PBEsol gives orthorhombic platinum silicide (space group Pnma, #62) (at 3 GPa) (remark: without LO-TO splitting) an ω_max(Γ) of 411 cm-1.